DFT results

iridium thermal ALD on Ir(111), precursor IrH(PF$_3$)$_4$, second reactant O$_3$, third reactant H$_2$, doses: 10 Pa for 2 s then 100 Pa for 10 s then 100 Pa for 10 s, with 5 s purges; a mean-field microkinetic model on rev-vdW-DF2 (worse than guessing on published processes) (remark: this model missed its lab check; saturation is unsure, as dense layers rebuild the surface; self-limited growth); net Ir growth per cycle at 100 °C 1.2 atoms/nm²
the gas-phase dissociative ionization e⁻ + TaBr5 → TaBr4 + Br⁺ + 2 e⁻; B2GP-PLYP-D3(BJ)//ωB97X-D3(BJ) (remark: not checked against measurements); 0 K thermochemical limit for the reaction 14.71 eV
asymmetric 52.2° grain boundary (5 -11 3)/(-5 -9 7) (Σ31) in fluorite CoSi2; GGA-PBEsol (remark: not checked against measurements; may depend on the cell's size); specific grain boundary energy 1.22 J/m^2
IrOI$_2$⁺ + O + 2e⁻ channel in electron ionization of gaseous IrO$_2$I$_2$; ωB97M-V//ωB97X-D3(BJ) (remark: not checked against measurements; a ground state's spin is unsure); 0 K thermochemical limit for the reaction 12.30 eV
reaction MnF$_3$(g) + e⁻ → MnF$_2$(g) + F⁻(g); r²SCAN-D4//ωB97X-D3(BJ) (remark: not checked against measurements); 0 K thermochemical limit for the reaction 0.32 eV
amorphous Si3N4 with 4.3 NH2 and 4.3 NH per nm², (2,4-dimethylpentadienyl)(ethylcyclopentadienyl)ruthenium adsorbed, 1.16 nm² cell, gas at 10 Pa; transition-state theory on HSE06-D3(BJ)//r²SCAN+rVV10 (remark: not checked against measurements; one patch of a glass that a learned potential made; the slab has a lower form); common logarithm of the fraction of sites occupied by the intact molecule at equilibrium at 250 °C, disregarding reactions -4.6
hexagonal GaN, nitrogen-on-gallium antisite defect, charge -1, spin 1/2, about Cs symmetry, nucleus: Ga with 4 N at 1.85 to 1.97 Å, 3.65 Å from the atom with the most spin, mean of 2 alike; DD-PBE0 on HSE06 geometries; C$_Q$(⁶⁹Ga) -28.5 MHz; Voronoi spin population of the atom 0.000 electrons
unpassivated silicon (100) in the p(2×2) tilted-dimer structure, surface Si atom (bonded to 3 Si, and to Si of the adsorbate; 0.3 Å below the adsorbate-free surface's top heavy atom) beside reacted Si2Cl6 (split into Cl5Si2 (on Si) and Cl (on Si)), coverage 0.85 per nm²; r²SCAN on r²SCAN+rVV10 geometries (remark: other products may be lower); ground-state q$_{Bader}$(Si) 0.23 e; Bader atomic charge q(Si) in the core-hole final state, hole charge counted -1.44 e
fcc Rh(111) under a thin melt-quenched Ta layer, layer of 26 atoms per nm², mean of 2 samples, 100 Å² surface cell; r²SCAN (remark: a learned potential made the layer; the samples are probably one ordered structure); avg. Rh-Ta bond length, deposit–substrate 2.85 Å
C (Fd-3m), Ni on C's site, net spin 1 μB at charge +1 and 2 μB at charge 0; DD-r²SCAN (remark: the spin is unsure; such values missed their lab check); Franck–Condon shift d$_{FC}$ in charge state +1, from the geometry of charge state 0 0.21 eV; S$_{HR}$ in charge state +1, from the geometry of charge state 0 4.4; ħΩ (charge +1, +1/0 configuration coordinate) 48 meV; Franck–Condon shift d$_{FC}$ in charge state 0, from the geometry of charge state +1 0.22 eV; S$_{HR}$ in charge state 0, from the geometry of charge state +1 4.4; ħΩ (charge 0, +1/0 configuration coordinate) 49 meV
AlN (wurtzite), (0001) film at +3% biaxial strain, uniform polarization reversal through the layered hexagonal structure; r²SCAN (remark: not checked against measurements); polarization reversal barrier 221.2 meV per formula unit
the gas-phase dissociative electron attachment e⁻ + RhCp(thf) → Rh(thf) + Cp⁻, thf: tetrahydrofuran; B2GP-PLYP-D3(BJ)//ωB97X-D3(BJ) (remark: not checked against measurements; a ground state's spin is unsure); 0 K thermochemical limit for the reaction 1.71 eV
alpha-quartz SiO2 (P3221), Cu on Si's site, net spin 4 μB at charge +1 and 3 μB at charge 0; HISS (remark: the same atoms are lower as another defect; a lower electronic state was found; the carrier changes its orbital on the way; such barriers missed their lab check, and real ones can be far lower); Marcus activation energy for hole capture by the defect in charge state 0 0.02 eV
decomposition of surface-bound HCN to surface-bound CH and nitrogen adatom on Ru(10$\bar{1}$5); harmonic transition-state theory on rev-vdW-DF2 (remark: this method missed its lab check on barriers); log10(k$_f$/s⁻¹) at 200 °C 4.0; log10(k$_f$/s⁻¹) at 300 °C 5.6; log10(k$_f$/s⁻¹) at 400 °C 6.7; base-10 logarithm of the per-site reverse rate constant in s⁻¹ at 300 °C and unit coverages 1.4; common logarithm of the reaction probability per molecule striking the surface from the gas at 300 °C 0.0
wurtzite-structure AlN alloyed with Sc at 16.7% cation-site occupancy, Sc atoms filling entire columns along c, stress-free, Al40Sc8N48 cell; HSE06 on r²SCAN+rVV10 geometries (remark: this method missed its lab check); computed band gap (counting any defect levels) 4.89 eV
monoclinic (P21/c) ZrO2 with Si on 6.25% of the cation sites and Ce on 6.25% of the cation sites, stress-free, one quasi-random Zr28Si2Ce2O64 cell; LDA (remark: not checked against measurements; the monoclinic phase is strongly distorted); mean high-frequency relative permittivity 5.29